formula; space group; system; method; remark; result
C at the Si site near the SiO₂/polar 4H-SiC interfaces, model no. 3; -; 4.1 Å into the amorphous SiO2 from interface 1, the Si face, (0001), of 4H-SiC against SiO2, at a site bonded to 4 O, Fermi level at the VBM of 4H-SiC, against graphite and Si; HISS; "one site in one model; includes a wider rearrangement of the stack; not checked against measurements"; formation energy (q = 0) 6.00 eV
amorphous HfO2 on amorphous In2O3; -; "O atom (bonded to 4 In at 2.09 to 2.30 Å; 3.8 Å from the defect's centre; 4.8 Å into the amorphous In2O3 from the interface) at an O vacancy (charge +2; 2.6 Å into the amorphous In2O3 from the interface) in a stack"; PBEsol ΔSCF on HSE06 geometries; "atoms' shifts narrowly missed their lab check; one small model of the interface; includes a wider rearrangement of the stack"; "O 1s core-electron binding energy shift (ΔCEBE), zeroed at the interior average of the amorphous In₂O₃ film without the defect 0.83 eV; O 1s binding energy shift due to initial-state effects, relative to the line averaged over the interior of the amorphous In₂O₃ before the defect is introduced 0.88 eV; final-state contribution to the O 1s core-level shift relative to the mean line inside defect-free amorphous In₂O₃ -0.05 eV"
complex between the products CoI(CO)₃ and CH₃CHCH₂ of the gas-phase Co(CH₂CHCH₂)(CO)₃ + HI protolysis; -; singlet spin state; ωB97X-D3(BJ); -; "r_Co–C (bond cleaved in the reaction) 2.08 Å; Co-C Mayer bond order (bond broken by the reaction) 1.21; r_H–I (bond cleaved in the reaction) 3.25 Å; H-I Mayer bond order (bond broken by the reaction) 0.00; r_Co–I (bond formed during the reaction) 2.56 Å; Mayer bond order (MBO) of the Co–I bond created during the reaction 0.77"
ordered Hf₀.₅Zr₀.₅O₂; Pc; N_O–Y_Zr pair, polar orthorhombic phase, Hf and Zr in alternate (001) planes, charge +3, spin 1/2, on the O site with 1 Hf and 2 Zr at a mean 2.11 Å, about C1 symmetry, nucleus: Hf with 6 O at 1.98 to 2.24 Å and 1 N at 2.25 Å, 2.25 Å from the atom with the most spin; HSE06; -; "N↑ − N↓ in the atom's Voronoi cell 0.015 electrons; net p-electron spin within the atom's projector augmented-wave sphere 0.002 electrons; d-projected spin magnetization within the atom's PAW sphere 0.010 electrons"
Ga vacancy near the SiO₂/GaN interface, polar faces; -; 3.9 Å into GaN from interface 2, N-polarity (0001̄) face of GaN touching SiO₂, 4 bonds to N; TASK; "one site in one model; the defect moves or rebonds away from this site; the same calculation in HSE06 missed its lab check"; U_eff (q = 0) 0.70 eV
chlorine-covered rutile TiO₂(110) with 2.6 on-top and 2.6 bridge-site Cl atoms per nm²; -; etch step *TiCl2 + HCl(g) → *TiCl2-Cl + H (on 1 O), where Cl is shared with Ti (HCl splitting its H-Cl bond), before the step, one Ti at the site has bonded neighbors O at 1.83, 1.84, 1.96, 2.01 Å and Cl at 2.47, 2.50 Å, simulation cell area 1.15 nm²; rev-vdW-DF2//r2SCAN+rVV10; "not checked against measurements; includes the strain of a crowded layer; other bonds change too; sensitive to the slab's thickness; the product isn't quite the equation's"; reaction energy with the separated reactants as the zero of energy -0.11 eV
metathesis reaction Ta(C₂H₅)F₄ + Zn(C₂H₅)₂ → Ta(C₂H₅)₂F₃ + Zn(C₂H₅)F in the gas phase; -; -; collision-limit rate theory on CCSD(T)//ωB97X-D3(BJ); "not checked against measurements; no saddle was found, and the real rate may be far lower; one step's saddle wasn't found in DFT"; "log10 of an upper limit on the rate constant (cm³ molecule⁻¹ s⁻¹) at 100 °C in the high-pressure limit -18.9; log10 of an upper limit on the rate constant (cm³ molecule⁻¹ s⁻¹) at 200 °C in the high-pressure limit -16.9; log10 of an upper limit on the rate constant (cm³ molecule⁻¹ s⁻¹) at 300 °C in the high-pressure limit -15.6; log10 of an upper limit on the rate constant (cm³ molecule⁻¹ s⁻¹) at 400 °C in the high-pressure limit -14.7"
m-ZrO₂; -; Mg_Zr–Ti_Zr pair, charge -1, spin 1/2, about C1 symmetry, nucleus: Zr with 7 O at 2.03 to 2.26 Å, 2.21 Å from the atom with the most spin; HSE06; "this charge is never the stable one; the isotropic part is numerically unsure by about 3 MHz; the isotropic part lacks core polarization"; ⁹¹Zr isotropic hyperfine coupling constant 11.6 MHz
scandium-doped HfO₂, antipolar orthorhombic phase (Pbca), 6.25% of cation sites doped, 1.56% of oxygen sites vacant as compensation; -; polar-phase (001) in-plane lattice, ε∥ = 0%, this phase in its lowest-energy epitaxial orientation, single quasirandom Hf₃₀Sc₂O₆₃ supercell; LDA; not checked against measurements; "shortest cell edge in the pseudocubic setting 4.977 Å; intermediate-length cell edge in the pseudocubic setting 5.001 Å; longest edge of the pseudocubic cell 5.174 Å"
c-BN; -; Be_B–Be_B pair, charge 0, atom: Be with 4 N at 1.62 to 1.71 Å, part of the defect; r2SCAN; the ground state's spin is unsure; Be Bader charge q (ground state) 1.66 e
α-cristobalite SiO₂(101) with a single-silanol density of 4.9 nm⁻²; -; band of the symmetric Si-H stretch of SiH2 bonded to Cl and O (one mode per cell) at the reacting site after the step O-SiMe3* + SiH2Cl2 → O-SiH2Cl* + SiMe3Cl (earlier: SiMe3(NMe2) binds at O-H and loses NMe2 as HNMe2), lateral cell size 1.6 nm²; PBEsol; the product may have lower forms; avg. bond length (stretching bonds) 1.488 Å
splitting of surface-bound AlI₃ into surface-bound AlI₂ and I on the Al/Ir-terminated (110) face of IrAl already carrying 3.9 adsorbed aluminum atoms per square nanometer; -; simulation cell of 1.02 nm² in the surface plane; harmonic transition-state theory on RPBE//rev-vdW-DF2; may be too fast, as any rise to the separated fragments isn't counted; reactive sticking coefficient at 300 °C (log10) 0.0
hydroxylated monoclinic HfO2(-111), with 2.3 terminal OH and 2.3 bridging OH per nm²; -; band of the Hf-O stretch of OH bonded to Hf (one mode per cell) at the reacting site after the step (O)2HfCl2* + H2O → (O)2HfCl(OH)* + HCl (earlier: HfCl4 binds at O-H and loses Cl as HCl, then the grafted group loses Cl as HCl to another O-H), 1.3 nm² cell; PBEsol; the product may have lower forms; avg. bond length (stretching bonds) 2.044 Å
N-doped monoclinic ZrO₂ (P21/c) with N on 3.12% of anion sites and charge-compensating vacancies on 1.56% of O sites; -; Zr₃₂O₆₁N₂ supercell in its lowest-energy orientation, clamped to the +2% biaxially strained (111) plane of the polar phase; r2SCAN; not checked against measurements; film energy relative to the polar orthorhombic phase (Pca2_1) film -16.5 meV per formula unit
LaF3(0001); -; ligand transfer F* + SOCl2 → Cl* + SOFCl, which hands Cl to a top La atom (originally bonded to 9 F), 1.33 nm² cell; ωB97M-V//r2SCAN+rVV10; not checked against measurements; "adsorption energy before reaction (negative if bound) -0.80 eV; ΔEr from isolated reactants to desorbed products -0.38 eV; energy of the adsorbed products relative to the separated reactants, before desorption -0.93 eV; desorption energy of the gaseous reaction product 0.56 eV"
clean (0001) surface of β-Si₃N₄; -; "C atom (in C2H5; bonded to 2 H and C, and to Si of the surface; one of 2 alike) of reacted GaEt3 (split into C2H5Ga (on N) and 2 × C2H5 (on Si)), adsorption density 0.67 nm⁻²"; PBEsol ΔSCF on r2SCAN+rVV10 geometries; "its lab check passed, but had no case like this; the surface is metastable, as it has a lower form; other products may be lower"; EB(C 1s) (adsorbate-free surface E_vac = 0, calibrated to one experimental line) 289.24 eV